Calculated properties

Compound; System; Method; Remark; Result
otherwise clean 2×1-reconstructed Si0.5Ge0.5(001); reaction H* + H* → H2(g) (recombinative desorption) at the two atoms of one dimer (Si-H and Si-H), in-plane supercell area 2.46 nm²; transition-state theory on r2SCAN+rVV10; "this method missed its lab check on barriers; one random arrangement of the alloy"; "log₁₀ of the first-order rate constant for barrier crossing at 400 °C, in s⁻¹ -4.4; log₁₀ of the first-order rate constant for barrier crossing at 600 °C, in s⁻¹ -0.3; log₁₀ of the first-order rate constant for barrier crossing at 800 °C, in s⁻¹ 2.3; log₁₀ of the first-order rate constant for barrier crossing at 1000 °C, in s⁻¹ 4.1"
H/Si(001)-(2×1), H-covered everywhere but the reaction site; reaction SiHCl3(g) → SiHCl2* + Cl* (dissociative adsorption) at neighbouring atoms of two dimers in one row (bare Si and bare Si), in-plane supercell area 2.36 nm²; transition-state theory on HSE06-D3(BJ)//r2SCAN+rVV10; r2SCAN+rVV10 missed its lab check on barriers; "log10[k(800 °C)/s⁻¹], starting from the adsorbed state 10.5; log10[k(1000 °C)/s⁻¹], starting from the adsorbed state 10.8"
α-cristobalite SiO2(101) with 4.9 single silanols per nm²; etch step (*O)3SiF + H2O(g) + H2O(g) → (*O)2SiF(OH) + *OH + H2O(g) (H2O breaking the Si-O back bond, with a second H2O as the proton's relay), 1.63 nm² cell; transition-state theory on HSE06-D3(BJ)//r2SCAN+rVV10 with a ωB97M-V cluster correction; "r2SCAN+rVV10 missed its lab check on barriers; the products lie above the transition state"; "log base 10 of the per-second reaction rate constant of the adsorbed species at 25 °C -12.7; log base 10 of the per-second reaction rate constant of the adsorbed species at 250 °C -2.7; log base 10 of the per-second reaction rate constant of the adsorbed species at 600 °C 2.6"
Ge(100)-(2×1), with one H on each dimer atom; etch step (*Ge)2(*GeH)GeH + HF(g) + H2O(g) → (*Ge)2(*GeH)GeF + H2(g) + H2O(g) (HF replacing H, with H2O as the proton's relay), 1.28 nm² cell; transition-state theory on HSE06-D3(BJ)//r2SCAN+rVV10; r2SCAN+rVV10 missed its lab check on barriers; "log base 10 of the per-second reaction rate constant of the adsorbed species at 25 °C -13.2; log base 10 of the per-second reaction rate constant of the adsorbed species at 250 °C -2.3; log base 10 of the per-second reaction rate constant of the adsorbed species at 600 °C 3.4"
otherwise H-covered 4H-SiC(0001) with bilayer steps; reaction F* + H* → HF(g) (recombinative desorption) at an atom of a step's edge and a top atom bonded to it (C-F and Si-H), 2.62 nm² cell; transition-state theory on r2SCAN+rVV10; this method missed its lab check on barriers; "log₁₀ of the first-order rate constant for barrier crossing at 1100 °C, in s⁻¹ 2.4; log₁₀ of the first-order rate constant for barrier crossing at 1350 °C, in s⁻¹ 4.2; log₁₀ of the first-order rate constant for barrier crossing at 1600 °C, in s⁻¹ 5.6"
H-terminated GaN(0001); reaction SiH2(g) + H* → SiH3* (insertion in a surface bond) at a surface Ga atom, θ_H = 0.75 ML, cell area 1.05 nm²; transition-state theory on r2SCAN+rVV10; not checked against measurements; "log10[k(700 °C)/s⁻¹], starting from the adsorbed state 10.6; log10[k(900 °C)/s⁻¹], starting from the adsorbed state 11.0; log10[k(1100 °C)/s⁻¹], starting from the adsorbed state 11.3"
β-Si3N4(0001), surface coverage 6.0 NH2 nm⁻² and 6.0 NH nm⁻²; reaction N-H* + Ta(NMe2)5 → N-Ta(NMe2)4* + HNMe2 (first ligand exchange), in-plane supercell area 1.50 nm²; transition-state theory on HSE06-D3(BJ)//r2SCAN+rVV10; r2SCAN+rVV10 missed its lab check on barriers; "log10[k(100 °C)/s⁻¹], starting from the adsorbed state -8.0; log10[k(200 °C)/s⁻¹], starting from the adsorbed state -3.7; log10[k(300 °C)/s⁻¹], starting from the adsorbed state -0.8; log10[k(400 °C)/s⁻¹], starting from the adsorbed state 1.1"
LaF3(0001) surface; ligand transfer F* + HCl → Cl* + HF, which hands Cl to a top La atom (originally bonded to 9 F), 1.33 nm² slab cell; transition-state theory on HSE06-D3(BJ)//r2SCAN+rVV10; "r2SCAN+rVV10 missed its lab check on barriers; the products lie above the transition state"; "log10 of the kinetic constant in s⁻¹ for the adsorbed molecule passing over the barrier at 150 °C 10.3; log10 of the kinetic constant in s⁻¹ for the adsorbed molecule passing over the barrier at 250 °C 10.7; log10 of the kinetic constant in s⁻¹ for the adsorbed molecule passing over the barrier at 350 °C 10.9"
Ru(0001) with 1.0×10¹⁴ Cl/cm² on its terrace; etch step *RuO2 + *Cl → RuO2Cl(g) (the Ru is an adatom, and takes Cl from the terrace), 1.01 nm² slab cell; transition-state theory on r2SCAN+rVV10; "not checked against measurements; a structure isn't fully relaxed; the products lie above the transition state"; "log10 of the barrier-crossing rate constant in s⁻¹ from the initial state, 25 °C -4.7; log10 of the barrier-crossing rate constant in s⁻¹ from the initial state, 250 °C 3.2; log10 of the barrier-crossing rate constant in s⁻¹ from the initial state, 600 °C 7.4"
bare bixbyite In2O3(111); ligand transfer O* + SF4 → O-SF3* + F*, which hands F to a top In atom (originally bonded to 5 O), 1.78 nm² cell; transition-state theory on r2SCAN+rVV10; "not checked against measurements; a lower path may exist; the ligand ends on another atom"; "log10 of the kinetic constant in s⁻¹ for the adsorbed molecule passing over the barrier at 150 °C 11.2; log10 of the kinetic constant in s⁻¹ for the adsorbed molecule passing over the barrier at 250 °C 11.4; log10 of the kinetic constant in s⁻¹ for the adsorbed molecule passing over the barrier at 350 °C 11.5"
bare a-HfO2 slab; "etch step *OH + *OH → *O + H2O(g) (H2O forming from OH and a neighbouring OH; once the site has reacted with 2 HCl), 1.19 nm² slab cell"; transition-state theory on ωB97M-V//r2SCAN+rVV10; "not checked against measurements; one patch of a glass that a learned potential made; the initial surface may have a lower form; the products lie above the transition state"; "log10 of the barrier-crossing rate constant in s⁻¹ at 25 °C -7.8; log10 of the barrier-crossing rate constant in s⁻¹ at 250 °C 1.2; log10 of the barrier-crossing rate constant in s⁻¹ at 600 °C 6.0"
fivefold-coordinated site on ScF3(100); ligand transfer F* + AlCl(CH3)2 → CH3* + AlFCl(CH3), which hands CH3 to a top Sc atom (originally bonded to 5 F), 1.62 nm² slab cell; transition-state theory on ωB97M-V//r2SCAN+rVV10; "r2SCAN+rVV10 missed its lab check on barriers; a higher saddle may lie on the way; a lower path may exist; the barrier may be largely the molecule's release from another site; the products lie above the transition state"; "log10 of the kinetic constant in s⁻¹ for the adsorbed molecule passing over the barrier at 150 °C 3.0; log10 of the kinetic constant in s⁻¹ for the adsorbed molecule passing over the barrier at 250 °C 4.6; log10 of the kinetic constant in s⁻¹ for the adsorbed molecule passing over the barrier at 350 °C 5.6"
amorphous Al2O3 slab carrying 7.2 F atoms per nm² of surface; etch step *AlF2 + *O + HF(g) + HF(g) → *AlF2-F + *O-H + HF(g) (HF splitting its H-F bond over AlF2 and O, with a second HF as the proton's relay), site with one Al initially bonded to two F (1.65, 1.72 Å) and two O (1.79, 1.82 Å), cell area 1.11 nm²; transition-state theory on rev-vdW-DF2//r2SCAN+rVV10; "not checked against measurements; a higher saddle may lie on the way; a lower path may exist; one patch of a glass that a learned potential made; one site of one small amorphous model; the barrier may be largely the molecule's release from another site; the products lie above the transition state; the surface is metastable, as it has a lower form"; "log base 10 of the per-second reaction rate constant of the adsorbed species at 25 °C -4.4; log base 10 of the per-second reaction rate constant of the adsorbed species at 250 °C 3.2; log base 10 of the per-second reaction rate constant of the adsorbed species at 600 °C 7.3"
Mo(110) with 3.6×10¹⁴ F/cm² on its terrace; etch step *MoO2F + *F → MoO2F2(g) (the Mo is an adatom, and takes F from the terrace), 1.12 nm² slab cell; transition-state theory on rev-vdW-DF2//r2SCAN+rVV10; "not checked against measurements; the products lie above the transition state"; "log10 of the barrier-crossing rate constant in s⁻¹ from the initial state, 25 °C 2.0; log10 of the barrier-crossing rate constant in s⁻¹ from the initial state, 250 °C 6.6; log10 of the barrier-crossing rate constant in s⁻¹ from the initial state, 600 °C 9.1"